DFT results

[r²SCAN] Ru3Mo (No. 59): ρλ figure of merit along the worst transport axis = 9.47 ×10⁻¹⁶ Ω m²
[r²SCAN] SnAuRh2 (No. 225): partial DOS of Rh 4d states at E_F per eV and Rh atom = 0.48, partial DOS of Au 5d states at E_F per eV and Au atom = 0.10, partial DOS of Sn 5s states at E_F per eV and Sn atom = 0.015, partial DOS of Sn 5p states at E_F per eV and Sn atom = 0.092
[r²SCAN] Ti6MoRu (I4/mmm): interband contribution to ε_2 at 0.5 eV = 83, interband contribution to ε_2 at 0.75 eV = 64, interband contribution to ε_2 at 1 eV = 37, interband contribution to ε_2 at 1.25 eV = 26, interband contribution to ε_2 at 1.5 eV = 22, interband contribution to ε_2 at 2 eV = 27
[r2SCAN+rVV10] C23H18Ag2N12 (P1): shear modulus = 3.9 GPa, Young's modulus = 10.7 GPa, Poisson's ratio = 0.37, ρ_calc = 1.79 g/cm3, modulus of hydrostatic compression = 12.9 GPa, universal anisotropic index = 4.8
[r2SCAN shifted to the HSE06 gap] RbKCaH4 (I4mm): photon energy hν at the 1 per micron onset of direct absorption = 4.52 eV, calculated absorption onset energy minus bandgap = 0.03 eV, photon energy hν at the 10 per micron onset of direct absorption = 4.54 eV, direct absorption coefficient at 589 nm = 0.00 per μm, ideal solar cell efficiency for a 0.5 μm thick absorber with direct absorption only = 0.0 %
[r²SCAN] ZnCu2O4 (No. 88): energy separation between the two highest valence bands = 0.00 eV
[r²SCAN] Ga2Ca3Sr2 (No. 12) (remark: metallic, and in good metals electrons carry most of the heat): K/μ = 1.78, longitudinal wave velocity = 3.69 km/s, shear-wave speed c_s = 2.09 km/s, average sound velocity = 2.33 km/s, Debye temperature = 210 K, minimum lattice thermal conductivity = 0.40 W m⁻¹ K⁻¹
[r²SCAN] GaPd2Ca2 (No. 15): elastic constant C46 = 5.5 GPa
[r²SCAN] Sr2AmSbO6 (P21/c): electron effective mass along the b axis = 5.1 m₀, m_e* at 17° from a = 16 m₀, electron mass 17° off the ab-plane normal = 21 m₀
[r²SCAN] Al8MgCa3 (No. 160): interband contribution to ε_2 at 0.5 eV = 62, interband contribution to ε_2 at 0.75 eV = 45, interband contribution to ε_2 at 1 eV = 38, interband contribution to ε_2 at 1.25 eV = 26, interband contribution to ε_2 at 1.5 eV = 23, interband contribution to ε_2 at 2 eV = 18
[r2SCAN+rVV10] NaKTeCl6 (No. 149): ΔH_f = -1.43 eV/atom
[r²SCAN] GaMgYCa (No. 216): R(450 nm) = 60 %, R(550 nm) = 57 %, R(633 nm) = 56 %, R(650 nm) = 54 %
[r²SCAN] IrCaAs (No. 198): R(450 nm) = 49 %, R(550 nm) = 56 %, R(633 nm) = 45 %, R(650 nm) = 44 %
[r²SCAN] double perovskite barium dysprosium niobate: shear modulus = 86.6 GPa, Young's modulus = 218 GPa, Poisson's ratio = 0.26, ρ_calc = 6.86 g/cm3, modulus of hydrostatic compression = 151 GPa, universal anisotropic index = 0.27; vs measured: density = 6.89 g/cm³
[r²SCAN] Am2GaSbO7 (No. 74): E_VBM − E_VBM(opposite spin) = 2.17 eV, opposite-spin conduction band edge above the CBM = 0.76 eV
[r²SCAN] ordered AgGa0.5Al0.5 (No. 25): elastic constant C44 = 42.9 GPa, elastic constant C55 = 33.3 GPa, elastic constant C66 = 27.9 GPa
[r²SCAN] GaPtMgCa (No. 36): R(450 nm) = 45 %, R(550 nm) = 52 %, R(633 nm) = 67 %, R(650 nm) = 67 %
[r²SCAN] CoPd12Cu6 (R-3): main component V_zz of the EFG tensor at Co = -1.13 ×10²¹ V/m², η of the EFG at Co = 0.87, magnitude of the Co quadrupole coupling constant = 11.5 MHz, highest-frequency Co NQR line = 2.25 MHz, main component V_zz of the EFG tensor at Cu = -0.60 ×10²¹ V/m², η of the EFG at Cu = 1
[r2SCAN+rVV10 shifted to the HSE06 gap] ordered Rb1.5K0.5UTe3 (No. 12): calculated absorption onset energy minus bandgap = 0.41 eV, photon energy hν at the 10 per micron onset of direct absorption = 2.50 eV, direct absorption coefficient at 589 nm = 1.6 per μm, ideal solar cell efficiency for a 0.5 μm thick absorber with direct absorption only = 17.3 %
[r²SCAN] Sr3RuO6 (P21/c): saturation magnetic polarisation J_s = 0.16 T, spin polarisation at the Fermi level = 100 %
[r²SCAN] Pt3Si (No. 127): DOS at the Fermi level (SOC included) = 0.18 per eV per atom, cohesive energy including spin-orbit coupling = 5.46 eV/atom
[r2SCAN+rVV10] HgInGaSe4 (I-4): electron band mass = 0.13 m₀
[r²SCAN] Zr3Cu3C (Fd-3m): density of electronic states at ε_F = 0.63 per eV per atom
[r²SCAN] IrLaBa2O6 (No. 148): mean Ir spin magnetic moment including the spin polarization it induces = 1.98 μ_B
[r²SCAN] ScPd9Te2 (P4/mmm): plasma frequency = 3.18 eV, RMS Fermi velocity = 3.05 ×10⁵ m/s, ρ_0λ product = 16.3 ×10⁻¹⁶ Ω m², minimum plasma energy ħω_p = 2.05 eV, highest plasma frequency ω_p in any direction = 3.61 eV, ρλ product along the best axis = 13.0 ×10⁻¹⁶ Ω m²
[r²SCAN] Sc3TeS (No. 11): elastic constant C11 = 134 GPa, elastic constant C12 = 68.4 GPa, elastic constant C13 = 48.8 GPa, elastic constant C22 = 142 GPa, elastic constant C23 = 56.4 GPa, elastic constant C33 = 100 GPa
[r²SCAN] CuNbHf2 (No. 123) (remark: elastically unstable): ρ_calc = 11.6 g/cm3
[r2SCAN+rVV10] Au2BaGeS4 (No. 23): ΔH_f = -0.86 eV/atom
[r²SCAN] Sr2SiO4 (Fddd): shear modulus = 30.4 GPa, Young's modulus = 82.3 GPa, Poisson's ratio = 0.35, ρ_calc = 4.20 g/cm3, modulus of hydrostatic compression = 90.6 GPa, universal anisotropic index = 2.4; vs measured: Sr2SiO4 (orthorhombic, Pnma): density = 4.5 g/cm³ (298 K)
[r²SCAN] BaCa4Ge3 (P4/mmm): avg. Bader vol. (Ba) = 32.6 Å³, avg. Bader vol. (Ca) = 16.8 Å³, avg. Bader vol. (Ge) = 48.6 Å³
[r²SCAN] NaBiMoO8S (No. 82): Bi 6s orbital occupancy per atom = 1.8, DOS-weighted average of E − E_VBM over occupied Bi 6s states = -7.88 eV, Bi 6p orbital occupancy per atom = 1.1, DOS-weighted average of E − E_VBM over occupied Bi 6p states = -4.32 eV, Mo 4d orbital occupancy per atom = 3.4, DOS-weighted average of E − E_VBM over occupied Mo 4d states = -3.85 eV
[r²SCAN] Ru3Y4Li (No. 123): wavelength of the dip in R(λ) = 400 nm, reflectance R(λ_dip) = 38 %